compound; symmetry; system; functional; result
δ-Pd2Al3; P-3m1; +3% biaxial strain in the (11-20) plane; WC; D(E) averaged from about 0.2 eV below to about 0.2 eV above E_F 0.242 states/eV per atom
orthorhombic WMo₃Te₈; Pmm2; +2% (010) biaxial strain, out-of-plane dimension fixed; HSE06@PBE; computed E_g 1.03 eV
MoSe₂; -; two-dimensional structure; PBE; computed E_g 1.44 eV
monoclinic WGeSi; C2/m; biaxially strained by -1.2% in the (010) plane; PBEsol; computed E_g 0.00 eV